Calculated properties

We ran r2SCAN on intermetallic Cr2FeRh9 in P4/mmm, no. 123 and found that its site-projected magnetic moment of Cr is -2.76 μB and its site-projected magnetic moment of Fe is 3.31 μB.